Relaxed structures from a DFT study of interstitial Si in BiSbTe3 (P2/m)

They can include metastable forms and reference structures, such as a clean host or a free molecule. Learned potentials proposed many of the starting structures, and made any amorphous part.

A periodic cell (Bi10Sb10SiTe30, charge +2), relaxed in r2SCAN+rVV10:
51
Lattice="-7.5259 8.6777 0.0044 5.0161 4.3389 10.3884 2.5098 8.6777 -10.3928" pbc="T T T"
Sb 1.208 10.821 -8.456
Bi -2.442 13.052 -8.288
Te 0.092 8.687 -6.708
Te 3.722 10.725 -6.739
Te 0.146 12.986 -6.687
Te -3.828 15.258 -6.694
Si -2.468 17.35 -5.209
Te -1.17 6.502 -3.801
Te -1.207 10.883 -3.781
Te -5.127 13.028 -3.699
Te 2.369 13.037 -3.719
Te -1.202 15.302 -3.662
Te 2.552 8.725 -3.604
Bi -2.454 8.663 -2.078
Bi -2.55 13.016 -2.051
Bi 4.951 12.981 -2.112
Sb 1.243 6.474 -1.969
Sb -6.299 10.801 -2.045
Sb 1.184 10.879 -1.976
Sb 1.317 15.21 -1.949
Bi -2.49 17.402 -1.706
Te -3.701 6.443 -0.075
Te -3.756 10.873 -0.061
Te 7.439 13.018 -0.076
Te 0.03 4.363 -0.028
Te 3.76 6.482 0.049
Te 0 8.677 -0.007
Te -0.026 12.99 0.029
Te 3.766 15.18 -0.011
Te 3.706 10.91 0.063
Te 0.093 17.354 0.053
Bi -5.036 8.627 1.693
Sb 6.199 10.88 1.943
Bi 2.549 4.334 2.048
Sb -1.179 6.456 1.952
Sb -1.235 10.904 1.953
Sb -1.218 15.23 2.029
Bi 2.457 8.689 2.067
Bi 2.444 13.062 2.106
Te -2.557 8.626 3.59
Te 5.105 8.699 3.68
Te -2.393 13.013 3.694
Te 1.208 6.471 3.768
Te 1.168 10.851 3.789
Te 1.223 15.257 3.812
Te 3.799 6.436 6.566
Te -0.087 8.665 6.697
Te -3.686 10.776 6.688
Te -0.082 12.999 6.69
Bi 2.581 8.632 8.273
Sb -1.179 10.817 8.429

A periodic cell (Bi10Sb10SiTe30, charge +4), relaxed in r2SCAN+rVV10:
51
Lattice="-7.5259 8.6777 0.0044 5.0161 4.3389 10.3884 2.5098 8.6777 -10.3928" pbc="T T T"
Sb 1.01 10.764 -8.558
Bi -2.546 13.118 -8.208
Te 0.028 8.698 -6.7
Te 0.127 12.951 -6.728
Te -3.856 15.262 -6.599
Te -1.19 6.514 -3.816
Te -1.198 10.849 -3.78
Te -1.282 15.175 -3.809
Te 2.394 8.693 -3.712
Te -5.105 13.007 -3.738
Te 2.382 13.061 -3.693
Te -1.161 19.522 -3.388
Sb 1.245 6.468 -2.113
Sb -6.243 10.756 -2.095
Bi -2.519 12.959 -2.055
Sb 1.114 15.177 -2.121
Bi -2.375 8.695 -2.025
Sb 1.237 10.85 -1.982
Bi -2.664 17.209 -1.955
Bi 4.875 13.17 -1.928
Te -0.007 4.318 0.04
Te -3.709 6.488 0.033
Te 0.038 8.66 0.004
Te -3.776 10.821 -0.039
Te 3.752 10.862 -0.009
Te -0.01 13.039 -0.013
Te -3.746 15.172 0.018
Te 3.707 15.249 0.025
Te -0.013 17.384 0.068
Sb -1.142 10.811 1.784
Bi 2.527 4.363 1.923
Sb -1.052 6.26 1.871
Bi -5.09 8.607 1.876
Sb -1.106 15.439 1.861
Sb 6.233 10.918 2.01
Bi 2.553 8.707 2.061
Bi 2.419 13.007 2.065
Te 1.25 6.466 3.726
Te 5.144 8.717 3.686
Te -2.493 8.782 3.712
Te 1.167 10.836 3.728
Te -2.473 12.878 3.72
Te 1.35 2.181 3.782
Te 1.188 15.21 3.79
Si -3.719 10.825 4.514
Te 3.792 6.481 6.588
Te -0.063 8.711 6.669
Te -0.017 13.005 6.663
Bi 2.557 8.657 8.248
Sb -0.953 10.884 8.456
Te 5 4.341 10.363

A periodic cell (Bi10Sb10SiTe30), relaxed in r2SCAN+rVV10 with forces of up to 0.14 eV/Å left:
51
Lattice="-7.5259 8.6777 0.0044 5.0161 4.3389 10.3884 2.5098 8.6777 -10.3928" pbc="T T T"
Te 2.502 8.682 -10.329
Sb 1.259 10.857 -8.368
Bi -2.517 13.008 -8.345
Te 0.095 13.05 -6.692
Te -3.762 15.123 -6.654
Te 0.103 8.718 -6.624
Te 3.673 10.818 -6.552
Si 1.463 10.351 -4.572
Te 2.618 8.073 -3.904
Te -1.23 6.515 -3.709
Te -1.232 10.883 -3.683
Te -1.171 15.193 -3.667
Te -5.117 12.97 -3.6
Te 2.411 13.276 -3.568
Sb 1.279 11.128 -1.966
Bi 5.028 13.047 -1.951
Bi -2.523 17.352 -2.029
Sb 1.169 6.408 -1.903
Bi -2.478 8.669 -1.941
Sb -6.306 10.785 -1.933
Bi -2.544 13.061 -1.906
Sb 1.212 15.341 -1.834
Te -0.01 4.307 0.044
Te -3.774 6.517 0.036
Te 0.037 8.717 -0.005
Te -3.759 10.852 0.048
Te 3.761 10.862 0.021
Te 3.768 15.182 0.023
Te 3.731 6.498 0.061
Te -0.022 13.148 0.134
Te -0.067 17.398 0.104
Sb -1.205 6.563 1.998
Bi -5.019 8.666 2.049
Sb -1.241 10.849 2.027
Sb 6.248 10.796 2.042
Sb -1.221 15.158 2.027
Bi 2.523 4.358 2.07
Bi 2.518 8.741 2.104
Bi 2.487 13.05 2.086
Te -2.407 8.663 3.71
Te -2.419 12.98 3.742
Te 1.23 6.532 3.787
Te 5.091 8.771 3.765
Te 1.196 10.872 3.812
Te 1.201 15.208 3.807
Te 3.816 6.503 6.658
Te -3.764 10.843 6.667
Te -0.11 8.725 6.763
Te -0.1 13.004 6.763
Bi 2.512 8.663 8.384
Sb -1.305 10.872 8.459

A periodic cell (Bi10Sb10SiTe30, charge +1, atomic moments summing to 0.5 μB), relaxed in r2SCAN+rVV10:
51
Lattice="-7.5259 8.6777 0.0044 5.0161 4.3389 10.3884 2.5098 8.6777 -10.3928" pbc="T T T"
Sb 1.262 10.78 -8.633
Bi -2.562 13.011 -8.291
Te 0.121 8.757 -6.695
Te 3.653 10.823 -6.686
Te 0.104 12.908 -6.724
Te -3.789 15.201 -6.543
Si 1.241 10.827 -5.137
Te -1.215 6.51 -3.714
Te -1.222 15.172 -3.729
Te -1.143 10.865 -3.582
Te 2.396 12.919 -3.586
Te -5.102 13.039 -3.629
Te 2.414 8.784 -3.547
Sb 1.19 6.451 -1.958
Sb -6.272 10.818 -1.953
Bi 5.058 12.986 -1.997
Bi -2.44 17.36 -1.968
Bi -2.509 8.627 -1.92
Bi -2.535 13.057 -1.925
Sb 1.173 15.248 -1.948
Sb 1.258 10.905 -1.645
Te 0.01 4.368 0.009
Te -3.752 6.491 0.047
Te 3.716 15.179 0.009
Te 0.03 21.643 -0.003
Te 3.757 6.527 0.078
Te -0.003 8.647 0.116
Te -3.76 10.849 0.064
Te 3.814 10.85 0.103
Te -0.028 13.063 0.118
Te 0.006 17.348 0.056
Sb 6.367 10.771 2.041
Bi 2.511 4.386 2.054
Sb -1.19 6.565 2.07
Bi -4.993 8.642 2.055
Bi 2.516 8.712 2.124
Sb -1.254 10.871 2.078
Bi 2.469 13.044 2.113
Sb -1.264 15.191 2.076
Te 1.216 6.505 3.839
Te -2.423 8.655 3.755
Te 5.137 8.719 3.758
Te 1.209 10.864 3.843
Te -2.45 13.01 3.771
Te 1.194 15.199 3.841
Te 3.81 6.493 6.668
Te -0.114 8.639 6.742
Te -3.697 10.835 6.672
Te -0.059 13.023 6.744
Bi 2.502 8.644 8.394
Sb -1.242 10.84 8.427

A periodic cell (Bi10Sb10SiTe30, charge +3, atomic moments summing to 0.6 μB), relaxed in r2SCAN+rVV10:
51
Lattice="-7.5259 8.6777 0.0044 5.0161 4.3389 10.3884 2.5098 8.6777 -10.3928" pbc="T T T"
Sb 1.068 10.801 -8.534
Bi -2.538 13.11 -8.225
Te 0.051 8.707 -6.707
Te 0.123 12.983 -6.717
Te -3.849 15.255 -6.598
Te -1.19 6.506 -3.823
Te -1.193 10.846 -3.786
Te -1.261 15.185 -3.8
Te 2.4 8.687 -3.699
Te -5.106 13.013 -3.734
Te 2.384 13.049 -3.686
Te -1.187 19.542 -3.38
Sb 1.233 6.458 -2.088
Bi -2.515 12.963 -2.064
Sb 1.146 15.177 -2.092
Bi -2.406 8.685 -2.048
Sb -6.268 10.802 -2.045
Sb 1.236 10.844 -1.975
Bi -2.645 17.206 -1.95
Bi 4.894 13.184 -1.914
Te -0.012 4.31 -0.012
Te -3.7 6.475 0.017
Te 0.031 8.652 -0.004
Te -3.765 10.818 -0.044
Te 3.758 10.865 -0.005
Te -0.006 13.042 -0.019
Te -3.752 15.166 0.012
Te 3.713 15.259 0.018
Te -0.017 17.365 0.065
Sb -1.147 10.814 1.79
Bi 2.499 4.352 1.914
Sb -1.086 6.332 1.948
Bi -5.077 8.597 1.886
Sb -1.129 15.405 1.9
Bi 2.535 8.706 2.042
Sb 6.243 10.919 1.997
Bi 2.439 13.013 2.053
Te 1.25 6.471 3.739
Te -2.464 8.711 3.653
Te 5.142 8.719 3.679
Te 1.173 10.84 3.729
Te -2.469 12.895 3.684
Te 1.308 2.165 3.75
Te 1.193 15.208 3.792
Si -3.711 10.805 4.507
Te 3.806 6.473 6.59
Te -0.08 8.705 6.668
Te -0.039 13.005 6.671
Bi 2.558 8.655 8.251
Sb -0.978 10.872 8.454
Te 4.984 4.355 10.365

A periodic cell (Bi10Sb10SiTe30, charge +4), relaxed in r2SCAN+rVV10 with forces of up to 0.11 eV/Å left:
51
Lattice="-7.5259 8.6777 0.0044 5.0161 4.3389 10.3884 2.5098 8.6777 -10.3928" pbc="T T T"
Sb 1.262 10.885 -8.499
Bi -2.332 12.854 -8.515
Te 0.119 8.72 -6.722
Te 0.139 12.985 -6.736
Te 3.707 10.771 -6.597
Te -3.809 15.268 -6.564
Si 2.529 8.672 -5.842
Te -1.222 6.489 -3.791
Te -1.177 15.185 -3.78
Te -1.192 10.902 -3.723
Te -5.188 12.971 -3.735
Te 2.394 13.066 -3.673
Te 2.427 8.694 -3.354
Bi 5.094 12.93 -2.123
Bi -2.63 13.034 -2.113
Sb 1.258 15.202 -2.087
Bi -2.465 8.67 -2.044
Sb -6.311 10.764 -2.02
Bi -2.256 17.407 -2.023
Sb 1.082 6.296 -1.937
Sb 1.079 11.066 -1.828
Te -0.01 4.315 -0.007
Te -3.729 6.498 -0.013
Te 3.757 6.551 0.024
Te 0.012 8.686 -0.012
Te -3.756 10.846 -0.012
Te 3.793 10.855 0.034
Te -0.097 13.082 -0.005
Te 3.794 15.151 0.046
Te -0.016 21.659 -0.021
Te 0.018 17.368 0.076
Sb 6.215 10.767 1.829
Bi 2.648 4.526 1.852
Bi -4.912 8.645 1.858
Bi 2.247 12.976 1.925
Sb -1.163 6.536 2.028
Sb -1.287 10.817 2.018
Bi 2.441 8.718 2.061
Sb -1.273 15.278 2.158
Te -2.421 8.65 3.669
Te 5.057 8.712 3.714
Te -2.442 13 3.703
Te 1.243 6.493 3.764
Te 1.153 10.863 3.777
Te 1.232 15.203 3.753
Te 3.813 6.468 6.569
Te -3.64 10.84 6.568
Te -0.085 8.696 6.656
Te -0.068 13.015 6.687
Bi 2.521 8.606 8.256
Sb -1.171 10.868 8.418

A periodic cell (Bi10Sb10SiTe30, charge +3, atomic moments summing to 0.6 μB), relaxed in r2SCAN+rVV10:
51
Lattice="-7.5259 8.6777 0.0044 5.0161 4.3389 10.3884 2.5098 8.6777 -10.3928" pbc="T T T"
Sb 1.253 10.865 -8.493
Bi -2.356 12.903 -8.443
Te 0.086 8.698 -6.732
Te 0.146 12.978 -6.725
Te 3.717 10.792 -6.628
Te -3.794 15.196 -6.64
Si 2.541 8.653 -5.838
Te -1.221 6.485 -3.769
Te -1.199 15.192 -3.786
Te -1.2 10.888 -3.725
Te -5.165 12.985 -3.724
Te 2.403 13.053 -3.682
Te 2.393 8.722 -3.335
Bi -2.595 13.029 -2.1
Bi 5.074 12.955 -2.096
Sb 1.255 15.197 -2.079
Bi -2.463 8.674 -2.037
Sb -6.307 10.767 -2.031
Bi -2.281 17.393 -2.017
Sb 1.103 6.298 -1.923
Sb 1.112 11.078 -1.822
Te -0.011 4.31 -0.008
Te -3.73 6.488 -0.023
Te 3.747 6.533 0.021
Te 0.008 8.691 -0.003
Te -3.757 10.855 -0.019
Te 3.763 10.867 0.014
Te -0.088 13.097 -0.003
Te 3.78 15.154 0.013
Te -0.006 21.656 -0.029
Te 0.026 17.356 0.05
Bi 2.624 4.496 1.898
Bi -4.916 8.646 1.864
Sb 6.226 10.768 1.853
Sb -1.176 6.534 2.009
Bi 2.454 8.728 2.046
Sb -1.273 10.831 2.007
Bi 2.299 12.997 1.953
Sb -1.259 15.28 2.127
Te -2.414 8.654 3.664
Te 5.067 8.718 3.711
Te -2.434 13.008 3.706
Te 1.242 6.508 3.754
Te 1.166 10.865 3.777
Te 1.227 15.212 3.763
Te 3.811 6.469 6.568
Te -0.085 8.687 6.649
Te -3.667 10.84 6.583
Te -0.064 13.011 6.683
Bi 2.511 8.601 8.27
Sb -1.189 10.858 8.399

A periodic cell (Bi10Sb10SiTe30, charge +2), relaxed in r2SCAN+rVV10:
51
Lattice="-7.5259 8.6777 0.0044 5.0161 4.3389 10.3884 2.5098 8.6777 -10.3928" pbc="T T T"
Sb 1.344 10.9 -8.382
Bi -2.439 12.969 -8.418
Te 0.103 8.556 -6.804
Te -3.868 15.168 -6.756
Te 0.1 12.976 -6.69
Te 3.737 10.851 -6.606
Si 1.344 6.62 -5.135
Te -1.246 10.862 -3.761
Te -1.183 15.164 -3.786
Te 2.396 12.962 -3.709
Te -1.12 6.562 -3.633
Te 2.433 8.619 -3.591
Te -5.127 13.166 -3.582
Bi 5.016 12.964 -2.078
Bi -2.564 8.723 -1.988
Sb -6.352 10.797 -1.981
Sb 1.118 10.915 -1.954
Bi -2.468 13.05 -2.02
Sb 1.296 15.175 -2.048
Bi -2.391 17.312 -2.024
Sb 1.258 6.578 -1.652
Te 3.71 10.836 -0.052
Te 0.059 17.306 -0.068
Te -3.761 6.518 0.011
Te -3.783 10.876 0.035
Te 0.008 13.023 -0.042
Te 3.794 15.185 -0.03
Te -0.009 4.328 0.077
Te -0.061 8.75 0.089
Te -3.704 15.203 0.07
Sb 6.279 10.805 1.703
Sb -1.262 6.534 2.044
Bi -5.004 8.744 1.997
Bi 2.412 8.705 2.025
Bi 2.445 12.999 1.983
Bi 2.508 4.386 2.077
Sb -1.275 10.897 2.059
Sb -1.194 15.253 2.156
Te 5.086 8.75 3.645
Te -2.443 8.694 3.72
Te 1.198 6.535 3.796
Te 1.203 10.887 3.778
Te -2.41 13.091 3.76
Te 1.265 15.195 3.793
Te 3.795 6.515 6.632
Te -3.708 10.823 6.61
Te -0.044 8.702 6.673
Te -0.095 13.066 6.702
Bi 2.516 8.649 8.395
Sb -1.241 10.821 8.377
Te -2.498 13.036 10.337

A periodic cell (Bi10Sb10SiTe30), relaxed in r2SCAN+rVV10:
51
Lattice="-7.5259 8.6777 0.0044 5.0161 4.3389 10.3884 2.5098 8.6777 -10.3928" pbc="T T T"
Bi -2.428 12.965 -8.421
Sb 1.18 10.601 -7.991
Te 0.138 12.974 -6.651
Te -0.163 8.503 -6.648
Te -3.814 14.974 -6.639
Si 3.14 9.827 -6.391
Te 2.539 8.895 -4.025
Te -1.255 6.474 -3.769
Te -1.222 10.868 -3.777
Te -1.206 15.16 -3.783
Te -5.162 12.975 -3.713
Te 2.336 13.185 -3.596
Bi -2.427 17.385 -2.212
Sb -6.303 10.758 -2.062
Sb 1.148 6.32 -1.968
Bi -2.494 8.683 -2.028
Sb 1.196 10.963 -2.04
Bi -2.56 13.004 -2.026
Bi 5.076 13.031 -2.003
Sb 1.24 15.26 -1.911
Te 0.052 4.42 -0.101
Te 3.806 10.882 -0.101
Te -0.052 12.939 -0.093
Te 3.751 15.155 -0.063
Te -3.725 15.289 -0.105
Te -3.64 6.493 0.032
Te -7.503 8.669 -0.012
Te -0.001 8.663 -0.003
Te -3.811 10.814 0.012
Te -0.009 17.452 0
Bi 2.626 4.495 1.885
Sb -1.235 6.552 1.944
Sb -1.298 10.801 1.907
Sb 6.27 10.777 1.887
Bi 2.412 12.969 1.937
Bi 2.49 8.772 1.972
Sb -1.209 15.24 1.991
Bi -5.151 8.57 2.232
Te 5.109 8.642 3.642
Te -2.313 13.075 3.572
Te 1.306 6.654 3.667
Te -2.45 8.671 3.701
Te 1.162 10.856 3.728
Te 1.24 15.166 3.704
Te 1.751 3.287 4.458
Te 3.814 6.503 6.566
Te -0.105 8.652 6.702
Te -3.456 10.91 6.705
Te -0.055 13.012 6.692
Bi 2.449 8.637 8.301
Sb -1.203 10.855 8.554

A periodic cell (Bi10Sb10SiTe30), relaxed in r2SCAN+rVV10:
51
Lattice="-7.5259 8.6777 0.0044 5.0161 4.3389 10.3884 2.5098 8.6777 -10.3928" pbc="T T T"
Te 2.503 8.702 -10.361
Sb 1.275 10.822 -8.424
Bi -2.494 13.028 -8.358
Te 0.066 8.668 -6.704
Te 0.131 13.035 -6.726
Te 3.691 10.831 -6.624
Te -3.796 15.191 -6.626
Te -1.183 6.518 -3.775
Te -1.222 10.839 -3.77
Te -1.209 15.189 -3.781
Te 2.443 8.685 -3.695
Te -5.146 12.992 -3.666
Te 2.427 13.006 -3.701
Bi -2.514 8.653 -2.061
Sb 1.236 6.525 -1.973
Sb 1.244 10.819 -2.005
Sb -6.346 10.953 -1.958
Bi -2.521 13.003 -2.043
Bi 5.018 13.026 -2.013
Sb 1.212 15.127 -2.031
Bi -2.521 17.299 -1.983
Te -0.001 4.334 -0.004
Te -3.719 6.495 0.028
Te 3.746 6.485 -0.001
Te 0.005 8.648 -0.043
Te 3.762 10.844 -0.007
Te -3.806 10.857 -0.036
Te -0.002 13.059 -0.04
Te 3.782 15.205 -0.014
Te -0.002 17.311 0.029
Sb -1.25 10.78 1.715
Sb -1.184 6.393 1.955
Bi 2.504 8.658 1.999
Sb 6.279 10.874 1.992
Bi 2.516 13.069 1.968
Sb -1.207 15.247 2.026
Bi 2.43 4.357 2.058
Bi -5.014 8.697 2.051
Te -2.426 12.941 3.631
Te 5.098 8.684 3.686
Te -2.371 8.779 3.658
Te 1.15 10.854 3.663
Te 1.192 6.547 3.786
Te 1.213 15.184 3.771
Si -1.261 10.858 5.18
Te 3.822 6.456 6.593
Te -3.662 10.836 6.723
Te -0.137 12.917 6.723
Te -0.087 8.753 6.753
Bi 2.583 8.65 8.316
Sb -1.258 10.907 8.661

A periodic cell (Bi10Sb10SiTe30, atomic moments summing to 1.1 μB), relaxed in r2SCAN+rVV10:
51
Lattice="-7.5259 8.6777 0.0044 5.0161 4.3389 10.3884 2.5098 8.6777 -10.3928" pbc="T T T"
Bi -2.46 12.987 -8.414
Sb 1.259 10.749 -8.195
Te -0.081 8.552 -6.717
Te 0.136 12.991 -6.68
Te -3.817 15.021 -6.65
Si 3.121 9.839 -6.442
Te 2.459 8.828 -3.999
Te -1.223 6.486 -3.782
Te -1.221 10.857 -3.794
Te -1.209 15.156 -3.791
Te -5.16 13.015 -3.704
Te 2.338 13.118 -3.595
Bi -2.483 17.353 -2.195
Bi -2.489 8.673 -2.057
Sb 1.192 6.425 -2.015
Sb -6.305 10.802 -2.026
Sb 1.195 10.892 -2.019
Bi -2.551 12.993 -2.036
Bi 5.066 13.027 -1.978
Sb 1.218 15.235 -1.925
Te 3.789 6.598 -0.094
Te 3.783 10.857 -0.069
Te -0.057 12.958 -0.06
Te 0.01 4.34 0.013
Te -3.679 6.495 0.016
Te -0.009 8.665 -0.014
Te -3.801 10.813 0.014
Te 3.745 15.152 -0.05
Te -0.011 17.425 -0.023
Bi 2.621 4.483 1.866
Sb -1.277 10.82 1.939
Sb 6.254 10.814 1.915
Bi 2.434 12.995 1.948
Sb -1.222 6.531 1.969
Bi 2.49 8.76 1.984
Sb -1.209 15.246 1.962
Bi -5.123 8.615 2.188
Te -2.325 13.073 3.588
Te 1.264 6.615 3.683
Te 5.093 8.639 3.654
Te -2.462 8.672 3.711
Te 1.167 10.852 3.736
Te 1.223 15.182 3.715
Te 1.853 3.222 4.514
Te 3.805 6.49 6.6
Te -0.09 8.646 6.713
Te -3.499 10.867 6.709
Te -0.071 13.03 6.695
Bi 2.501 8.66 8.342
Sb -1.166 10.843 8.514
Te -2.491 12.984 10.381

A periodic cell (Bi10Sb10SiTe30, charge +4), relaxed in r2SCAN+rVV10:
51
Lattice="-7.5259 8.6777 0.0044 5.0161 4.3389 10.3884 2.5098 8.6777 -10.3928" pbc="T T T"
Sb 1.228 10.783 -8.557
Bi -2.743 12.99 -8.456
Te 0.073 8.729 -6.672
Te 0.148 13.07 -6.719
Te 3.741 10.944 -6.567
Te -3.757 15.221 -6.633
Si 2.557 13.026 -5.836
Te -1.174 6.482 -3.818
Te -1.197 10.839 -3.783
Te 2.368 8.64 -3.735
Te -5.053 13.027 -3.7
Te -1.167 15.251 -3.724
Te 2.456 13.048 -3.35
Bi -2.465 8.615 -2.13
Bi -2.599 17.381 -2.109
Sb 1.244 6.434 -2.024
Sb -6.158 10.88 -1.975
Bi -2.435 13.025 -2.04
Bi 5.298 13.081 -2.022
Sb 1.112 10.648 -1.937
Sb 1.103 15.419 -1.821
Te 0.014 4.314 -0.02
Te 0.019 8.663 -0.01
Te -3.703 10.847 -0.018
Te 3.783 10.905 0.024
Te 0.037 13.037 -0.006
Te -3.733 15.198 -0.005
Te 3.815 15.209 0.03
Te -0.071 17.435 0.004
Te -3.702 6.486 0.052
Te -7.481 8.702 0.083
Bi 2.635 4.317 1.85
Sb -1.217 6.557 1.894
Bi -4.811 8.531 1.878
Bi 2.678 8.884 1.857
Sb -1.134 10.887 2.029
Sb -1.263 15.167 2.024
Bi 2.47 13.075 2.061
Sb 6.28 10.957 2.154
Te -2.343 8.659 3.653
Te 5.111 8.673 3.705
Te -2.405 12.993 3.665
Te 1.226 6.446 3.798
Te 1.271 10.847 3.764
Te 1.181 15.217 3.783
Te 3.91 6.506 6.568
Te -3.665 10.857 6.623
Te -0.087 8.736 6.721
Te -0.055 13.045 6.661
Bi 2.615 8.603 8.266
Sb -1.226 10.874 8.306

A periodic cell (Bi10Sb10SiTe30, charge +3, atomic moments summing to 0.6 μB), relaxed in r2SCAN+rVV10:
51
Lattice="-7.5259 8.6777 0.0044 5.0161 4.3389 10.3884 2.5098 8.6777 -10.3928" pbc="T T T"
Sb 1.273 10.837 -8.344
Bi -2.549 13.072 -8.33
Te 0.101 8.669 -6.679
Te 0.121 12.983 -6.739
Te 3.726 10.844 -6.634
Te -3.841 15.196 -6.613
Te -1.157 6.486 -3.807
Te -1.223 10.852 -3.787
Te -1.183 15.248 -3.801
Te 2.439 8.707 -3.696
Te -5.079 13.027 -3.736
Te 2.381 13.061 -3.697
Sb -6.253 10.752 -2.158
Bi -2.439 8.628 -2.079
Sb 1.293 6.528 -2.045
Sb 1.194 10.82 -2.036
Bi 4.876 13.129 -1.984
Bi -2.609 12.859 -1.935
Sb 1.279 15.184 -1.934
Bi -2.588 17.387 -1.894
Te -3.727 10.825 -0.055
Te 0.109 4.258 -0.029
Te -3.744 6.493 -0.042
Te 0.009 8.669 -0.037
Te 3.75 10.872 -0.013
Te 0.032 13.054 -0.025
Te -3.748 15.186 -0.01
Te 3.767 15.214 -0.047
Te 0.019 17.397 -0.004
Sb -1.097 6.273 1.789
Sb -1.087 11.062 1.887
Bi -5.23 8.639 1.985
Bi 2.475 8.682 2.002
Sb 6.22 10.837 1.963
Sb -1.207 15.271 2.003
Bi 2.609 4.333 2.074
Bi 2.522 13.089 2.087
Te -2.377 8.636 3.302
Te 1.216 6.474 3.705
Te 5.093 8.686 3.673
Te 1.237 10.871 3.738
Te -2.342 13.054 3.698
Te 1.22 15.219 3.788
Si -2.519 8.707 5.802
Te 3.804 6.481 6.594
Te -3.715 10.838 6.607
Te -0.037 12.977 6.645
Te -0.056 8.667 6.697
Bi 2.731 8.693 8.405
Sb -1.194 10.922 8.499
Te -2.523 13.021 10.313

A periodic cell (Bi10Sb10SiTe30, charge +2), relaxed in r2SCAN+rVV10:
51
Lattice="-7.5259 8.6777 0.0044 5.0161 4.3389 10.3884 2.5098 8.6777 -10.3928" pbc="T T T"
Sb 1.281 10.807 -8.686
Bi -2.578 12.989 -8.416
Te 3.68 10.829 -6.758
Te 0.111 12.895 -6.808
Te 0.081 8.732 -6.735
Te -3.741 15.187 -6.597
Si 1.384 11.024 -5.149
Te -1.207 6.51 -3.758
Te -1.234 15.191 -3.767
Te -5.089 13.065 -3.691
Te 2.409 8.808 -3.601
Te -1.101 10.9 -3.639
Te 2.455 12.96 -3.584
Sb 1.201 6.467 -2
Bi -2.488 8.645 -1.995
Sb -6.234 10.827 -2.011
Bi -2.54 13.048 -1.992
Bi 5.163 12.962 -2.013
Bi -2.478 17.375 -2.041
Sb 1.125 15.271 -1.947
Sb 1.267 10.913 -1.663
Te 3.731 15.164 -0.051
Te 0.014 17.36 -0.055
Te 0.025 4.349 -0.049
Te -3.715 6.504 -0.021
Te 3.764 6.535 0.026
Te -3.745 10.852 0.011
Te 0.012 8.663 0.07
Te 3.837 10.854 0.059
Te -0.042 13.073 0.082
Bi 2.538 4.398 1.991
Sb -1.148 6.564 2.007
Bi -4.92 8.618 1.976
Sb -1.236 10.871 2.041
Bi 2.446 13.03 2.025
Bi 2.527 8.716 2.069
Sb -1.263 15.224 2.06
Sb 6.332 10.916 2.152
Te -2.393 8.631 3.705
Te -2.426 13.028 3.724
Te 1.246 6.506 3.781
Te 5.127 8.735 3.751
Te 1.22 10.866 3.79
Te 1.222 15.215 3.775
Te 3.839 6.476 6.614
Te -3.68 10.824 6.61
Te -0.095 8.627 6.685
Te -0.028 13.038 6.672
Bi 2.53 8.62 8.316
Sb -1.203 10.835 8.342
Te -2.431 12.964 10.333

A periodic cell (Bi10Sb10SiTe30, charge +2), relaxed in r2SCAN+rVV10:
51
Lattice="-7.5259 8.6777 0.0044 5.0161 4.3389 10.3884 2.5098 8.6777 -10.3928" pbc="T T T"
Bi -2.548 12.997 -8.645
Sb 1.343 10.783 -8.413
Te -0.058 13.035 -6.768
Te 0.123 8.667 -6.662
Te -3.817 15.103 -6.699
Te 3.712 10.835 -6.583
Si -2.381 13.25 -5.154
Te -1.22 6.566 -3.741
Te 2.348 8.719 -3.69
Te 2.416 13.033 -3.661
Te -1.218 10.993 -3.643
Te -4.99 13.122 -3.562
Te -1.188 15.192 -3.642
Bi 5.075 12.997 -2.081
Bi -2.546 8.705 -2.014
Sb 1.255 10.871 -1.951
Bi -2.64 17.396 -2.011
Sb 1.181 6.542 -1.937
Sb -6.295 10.843 -1.934
Sb 1.363 15.155 -1.895
Bi -2.507 13.093 -1.667
Te 0.019 0.07 0.026
Te -0.01 4.374 0.042
Te -3.766 6.567 -0.02
Te 3.744 10.879 0.015
Te 3.819 15.144 -0.032
Te -0.097 17.383 -0.042
Te 3.69 6.596 0.101
Te -0.035 8.706 0.073
Te -3.774 10.85 0.094
Te 0.083 13.037 0.09
Sb 6.163 10.825 1.927
Sb -1.251 6.587 1.989
Sb -1.31 15.22 2.006
Bi 2.458 4.382 2.113
Bi -4.976 8.703 2.094
Bi 2.425 8.742 2.148
Sb -1.228 10.9 2.067
Bi 2.514 13.105 2.183
Te -2.404 8.701 3.74
Te 5.097 8.718 3.71
Te -2.429 13.066 3.736
Te 1.171 15.298 3.744
Te 1.158 6.543 3.832
Te 1.202 10.939 3.865
Te 3.839 6.539 6.632
Te -3.749 10.796 6.617
Te -0.084 8.687 6.737
Te -0.117 13.065 6.733
Bi 2.566 8.698 8.366
Sb -1.29 10.805 8.369

A periodic cell (Bi10Sb10SiTe30), relaxed in r2SCAN+rVV10 with forces of up to 0.12 eV/Å left:
51
Lattice="-7.5259 8.6777 0.0044 5.0161 4.3389 10.3884 2.5098 8.6777 -10.3928" pbc="T T T"
Te 2.514 8.661 -10.32
Sb 1.292 10.842 -8.392
Bi -2.473 13.065 -8.296
Te 0.185 13.119 -6.753
Te -0.012 8.709 -6.633
Te 3.67 10.817 -6.554
Te -3.81 15.164 -6.537
Si -2.098 9.374 -4.738
Te -0.827 11.462 -3.924
Te -1.224 6.454 -3.682
Te -5.103 12.972 -3.65
Te -1.232 15.211 -3.674
Te -1.256 19.476 -3.711
Te 2.387 8.685 -3.65
Te 2.504 13.111 -3.633
Bi -2.679 8.609 -2.06
Bi -2.546 13.025 -1.953
Bi 5.05 13.007 -1.974
Bi -2.542 17.32 -1.953
Sb 1.231 6.475 -1.939
Sb -6.327 10.807 -1.921
Sb 1.336 10.855 -1.902
Sb 1.253 15.168 -1.934
Te 0.002 8.727 -0.094
Te -0.008 4.306 0.026
Te -3.782 10.802 0.041
Te -0.053 13.022 0.048
Te -3.849 6.419 0.097
Te 3.746 6.479 0.083
Te 3.786 10.84 0.051
Te 3.743 15.159 0.058
Te -0.083 17.287 0.152
Sb -1.223 6.559 1.941
Sb -1.293 10.836 2.031
Bi 2.444 12.974 1.989
Sb -1.322 15.186 2.034
Bi 2.475 4.305 2.101
Bi -5.05 8.678 2.106
Bi 2.437 8.689 2.065
Sb 6.315 10.801 2.077
Te -2.418 8.608 3.714
Te 5.064 8.68 3.74
Te -2.486 12.914 3.748
Te 1.182 6.509 3.784
Te 1.161 10.825 3.788
Te 1.191 15.052 3.878
Te 3.803 6.503 6.669
Te -0.112 8.689 6.75
Te -0.259 12.886 6.814
Bi 2.488 8.622 8.43
Sb -1.385 10.718 8.477
